Calculated properties

crystal, symmetry, system, functional, remark, result
H-covered Si(001)-2×1, -, "band of the rock of SiH2 bonded to two Si (the higher in wavenumber of 2 such; one mode per cell) at the reacting site before the step H* + H* → H2(g) (with both atoms from the first of two neighbouring top atoms that aren't dimerised (SiH-H and SiH-H); each site atom also has an outer H), 2.4 nm² cell", rev-vdW-DF2, "not checked against measurements; less sure, as it couples to atoms that were held", IIR per cell (E ⊥ surface) 0.1 km/mol
a-In₂O₃, -, "In atom (bonded to 5 O; 2.33 Å from the defect) at an O vacancy holding one H (charge -1; as H on metal; the missing O was bonded to 3 In; nearest metals In at 1.4 Å, In at 1.9 Å, In at 2.3 Å, In at 3.1 Å and In at 3.8 Å)", r2SCAN, "not checked against measurements; a learned potential made the glass; metals trap two of the electrons, and in HSE06 such forms are almost never as stable as charge +1; without the cell's charged background, about 0.2 eV higher per unit of positive charge; with the core hole its sign may differ", initial-state In 1s core-level shift (CLS) from the mean In binding energy in the defect-free film -0.14 eV; initial-state chemical shift of the In 1s XPS binding energy from the same atom's defect-free value 0.02 eV
Ge-doped polar orthorhombic (Pca2_1) Hf₀.₅Zr₀.₅O₂ with Ge on 6.25% of the cation sites and uncompensated vacancies on 3.12% of the O sites, -, "stress-free, one quasi-random Hf15Zr15Ge2O62 cell, single domain, axis 1 the long one and 3 along the polarization as counted from fluorite", HSE06, not checked against measurements; functionals disagree widely, 33 component of the piezoelectric stress tensor e -1.33 C/m²
a-InGaZnO₄, -, "In atom (bonded to 5 O and 1 H; to 5 O without the defect; 1.93 Å from the defect) at an O vacancy holding two H (charge 0; as one H on metal and a hydroxyl; the missing O was bonded to 3 In; nearest metals In at 2.0 Å, In at 2.1 Å, In at 2.3 Å, Zn at 3.0 Å and Zn at 3.2 Å)", LAK on r²SCAN geometries, "such values missed their lab check, which had only other elements; a learned potential made the glass; it may ionize in a larger cell; includes a lasting rearrangement of the glass", C_Q (e²qQ/h) of ¹¹⁵In 170 MHz
H at a subsurface interstitial site of Al-terminated Al₃Ta(110), -, "the most weakly bound atom of an adsorbed layer of 10.0 H atoms/nm² (7 per cell), with the others left on the surface, most stable site 2.15 to 5 Å deep", r²SCAN+rVV10 on rescaled rev-vdW-DF2 geometries, the same calculation in rev-vdW-DF2 missed its lab check on pure metals, energy difference ΔE with respect to H at the surface adsorption site 0.81 eV
gas-phase dissociation TaCl5(NMe3) → TaCl4(NMe3) + Cl, -, -, PBE0-D3(BJ)//ωB97X-D3(BJ), not checked against measurements, bond dissociation energy D_0 3.49 eV
clean Ge(111)-2×2 with adatoms, -, "reaction SiHCl3(g) → SiHCl2* + Cl* (dissociative adsorption; SiHCl2 goes to the Ge adatom and Cl to the Ge rest atom) at an adatom and the nearest rest atom (bare Ge and bare Ge), 1.66 nm² cell", transition-state theory on rev-vdW-DF2//r²SCAN+rVV10, r2SCAN+rVV10 missed its lab check on barriers, "log₁₀ of the rate of crossing the barrier from the gas, per free site, in s⁻¹, at p = 1 Torr and T = 300 °C -5.9; log₁₀ of the rate of crossing the barrier from the gas, per free site, in s⁻¹, at p = 1 Torr and T = 400 °C -4.8; log₁₀ of the rate of crossing the barrier from the gas, per free site, in s⁻¹, at p = 1 Torr and T = 500 °C -3.9; log10 of the rate constant in s⁻¹ from the adsorbed state at 300 °C 1.9; log10 of the rate constant in s⁻¹ from the adsorbed state at 400 °C 3.4; log10 of the rate constant in s⁻¹ from the adsorbed state at 500 °C 4.6"
cobalt, P6₃/mmc, "unsupported 2.97-nm-thick nanosheet with (0001) faces, made, 15 atomic layers, 300 K, current along [1-100]", PBEsol, not checked against measurements, ballistic conductance per unit width 42.9 G₀/nm; conductance per unit cross-section in the ballistic limit 1.12 ×10¹⁵ S/m²; ballistic conductance per unit area relative to bulk 1.03; conductivity relative to bulk at the same constant relaxation time 1.02; ratio of majority-spin to total ballistic conductance 42 %
amorphous In-Ga-Zn oxide (In:Ga:Zn = 1:3:6), -, "Ga atom (bonded to 4 O; 3.58 Å from the defect) at an O vacancy holding two H (charge +2; as one H on metal and a hydroxyl; the missing O was bonded to 1 Ga and 3 Zn; nearest metals Ga at 1.8 Å, Zn at 2.1 Å, Zn at 2.3 Å, Zn at 2.8 Å and Zn at 3.3 Å)", HSE06 on r²SCAN geometries, such values missed their lab check; a learned potential made the glass; the structure isn't a minimum in HSE06, nuclear quadrupole coupling constant C_Q of ⁷¹Ga -15.5 MHz
3-atom Pt nucleus on a Cu(111) substrate, -, unreacted with the surface, PBEsol, the same calculation in r2SCAN+rVV10 missed its lab check, energy of the heaped or upright form less the flat-lying form 1.83 eV
the gas-phase ligand exchange ZnCl2 + SiH3N(CH3)2 → Zn(N(CH3)2)Cl + SiH3Cl, -, -, ωB97X-D3(BJ), -, ΔS_rxn at 298 K and 1 bar 7.1 J/(mol K); zero-point energy correction to the reaction enthalpy -2.6 kJ mol⁻¹
"initially bare Ni(100), after adsorbing 1.0 N per nm²", -, 0.96 nm² cell, r²SCAN+rVV10, its electronic state is in doubt; this method missed its lab check on level shifts, work function Φ 5.11 eV; ΔWF vs. unmodified surface 0.05 eV